{"formula": "MoCo5", "sg": "P-62m", "case": "(10-10) surface, 7.5 Å film", "xc": "HSEsol", "remark": "doubtful: it includes the strain energy of another functional's geometry", "specific surface energy [J/m^2]": 1.88}
{"formula": "MgPbSSe", "sg": "P-6m2", "case": "(11-20) surface, 9.9 Å film", "xc": "r2SCAN", "specific surface energy [J/m^2]": 0.44}
{"formula": "Ti2NbIn (001) surface", "sg": "Cmcm", "case": "4.7 Å thick", "xc": "PBEsol", "remark": "doubtful: the cells may differ in a second way, such as a distortion that only some of them made, so their differences needn't come from the stated change", "specific surface energy [J/m^2]": 1.81}
{"formula": "La2Cu2O5 (100) surface", "sg": "Pbam", "case": "10.8 Å thick", "xc": "HSE06", "remark": "doubtful: it includes the strain energy of another functional's geometry", "specific surface energy [J/m^2]": 1.41}
{"formula": "TiNbV (110) surface", "sg": "P4/nmm", "case": "6.7 Å thick", "xc": "r2SCAN", "specific surface energy [J/m^2]": 2.19}
{"formula": "CoV (110) surface", "sg": "Pm-3m", "case": "10.1 Å thick", "xc": "PBEsol", "specific surface energy [J/m^2]": 2.42}
{"formula": "NbW3Mo2 (110) surface", "sg": "Imma", "case": "8.1 Å thick", "xc": "vdW-DF3-opt2", "remark": "doubtful: it includes the strain energy of another functional's geometry", "specific surface energy [J/m^2]": 3.68}
{"formula": "Mg2Pd3Sn (10-10) surface", "sg": "P-3m1", "case": "7.8 Å thick", "xc": "r2SCAN", "specific surface energy [J/m^2]": 1.17}
{"formula": "MgZn2S2Se (010) surface", "sg": "Imm2", "case": "11.8 Å thick", "xc": "PBEsol", "specific surface energy [J/m^2]": 0.51}
{"formula": "In2Al3P4Sb (010) surface", "sg": "Cm", "case": "6.1 Å thick", "xc": "r2SCAN", "specific surface energy [J/m^2]": 0.81}
{"formula": "FeNi6", "sg": "R-3", "case": "(10-11) surface, 12.3 Å film", "xc": "HISS", "remark": "doubtful: it includes the strain energy of another functional's geometry", "specific surface energy [J/m^2]": 1.35}
{"formula": "Pd2Te2SeS (100) surface", "sg": "P21", "case": "12.2 Å thick", "xc": "BEEF-vdW", "remark": "doubtful: it includes the strain energy of another functional's geometry", "specific surface energy [J/m^2]": 0.32}
{"formula": "Ca3Pd2Ga3Ge (10-10) surface", "sg": "P-62m", "case": "6.3 Å thick", "xc": "LDA", "remark": "doubtful: it includes the strain energy of another functional's geometry", "specific surface energy [J/m^2]": 1.19}
{"formula": "MgScNiCu", "sg": "F-43m", "case": "(110) surface, 6.6 Å film", "xc": "r²SCAN+rVV10", "specific surface energy [J/m^2]": 1.54}
{"formula": "ScHf2Si2 (100) surface", "sg": "P4/mbm", "case": "14.0 Å thick", "xc": "r2SCAN", "specific surface energy [J/m^2]": 2.19}
{"formula": "Pb2FeBiO6", "sg": "C2/m", "case": "(010) surface, 11.3 Å film", "xc": "r²SCAN+rVV10", "remark": "not the ground state; doubtful: it includes the strain energy of another functional's geometry", "specific surface energy [J/m^2]": 0.70}
{"formula": "V3Ru3Ga2", "sg": "R3m", "case": "(11-20) surface, 10.5 Å film", "xc": "HSE06", "remark": "doubtful: it includes the strain energy of another functional's geometry", "specific surface energy [J/m^2]": 2.56}
{"formula": "Pt4In (100) surface", "sg": "I4/m", "case": "9.4 Å thick", "xc": "HSE06", "remark": "doubtful: it includes the strain energy of another functional's geometry", "specific surface energy [J/m^2]": 1.66}
{"formula": "SrNiCu2 (10-10) surface", "sg": "R-3m", "case": "3.6 Å thick", "xc": "PBEsol", "specific surface energy [J/m^2]": 1.43}
{"formula": "YScSb (100) surface", "sg": "P4/nmm", "case": "4.3 Å thick", "xc": "HSE06", "remark": "doubtful: it includes the strain energy of another functional's geometry", "specific surface energy [J/m^2]": 1.20}
{"formula": "CaPtAuAl2 (100) surface", "sg": "P4/nmm", "case": "6.4 Å thick", "xc": "r2SCAN", "specific surface energy [J/m^2]": 1.10}
{"formula": "CaF2", "sg": "Fm-3m", "case": "(311) surface, 16.3 Å film", "xc": "r2SCAN", "specific surface energy [J/m^2]": 1.11, "measured": "CaF2 (Fm-3m): surface energy = 0.45 J/m² (experimental)"}
{"formula": "BiTeS (010) surface", "sg": "C2/m", "case": "6.4 Å thick", "xc": "r2SCAN", "remark": "doubtful: it includes the strain energy of another functional's geometry", "specific surface energy [J/m^2]": 0.43}
{"formula": "TiFeCuAl (110) surface", "sg": "F-43m", "case": "12.4 Å thick", "xc": "HSE06", "remark": "doubtful: it includes the strain energy of another functional's geometry", "specific surface energy [J/m^2]": 2.07}
{"formula": "V7Mo2 (100) surface", "sg": "C2/m", "case": "17.9 Å thick", "xc": "PET-OMAD-S (machine-learned potential)", "specific surface energy [J/m^2]": 3.01}
{"formula": "PbF3", "sg": "Fm-3m", "case": "(001) surface, 4.5 Å film", "xc": "PET-MAD-S 1.6 (machine-learned potential)", "specific surface energy [J/m^2]": 0.29}
{"formula": "Ba2SbSnP (010) surface", "sg": "P21/m", "case": "6.9 Å thick", "xc": "HSE06", "specific surface energy [J/m^2]": 0.46}
{"formula": "MgY2Ga2 (100) surface", "sg": "P4/mbm", "case": "14.6 Å thick", "xc": "PBEsol", "specific surface energy [J/m^2]": 1.44}
{"formula": "Y2Pt4InGa", "sg": "P-3m1", "case": "(10-10) surface, 7.7 Å film", "xc": "HISS+SOC", "remark": "doubtful: it includes the strain energy of another functional's geometry", "specific surface energy [J/m^2]": 1.83}
{"formula": "La2Rh2Au", "sg": "P4/mbm", "case": "(100) surface, 3.7 Å film", "xc": "r²SCAN+D3(BJ)", "specific surface energy [J/m^2]": 1.27}
{"formula": "SrCaNCl (11-20) surface", "sg": "R3m", "case": "3.7 Å thick", "xc": "SCAN+rVV10", "remark": "doubtful: it includes the strain energy of another functional's geometry", "specific surface energy [J/m^2]": 0.77}
{"formula": "NaCNS (010) surface", "sg": "Pnma", "case": "10.0 Å thick", "xc": "PBEsol", "specific surface energy [J/m^2]": 0.16}